Computed values

We ran DD-PBE0 on HSE06 geometries on Ta_i in α-aluminum oxide (charge 0, spin 1/2, about C1 symmetry, nucleus: Al with 5 O at 1.78 to 2.06 Å, 2.31 Å from the atom with the most spin) and found that its ²⁷Al quadrupolar coupling constant is -11.9 MHz and its net spin within the atom's Voronoi cell is 0.015 electrons.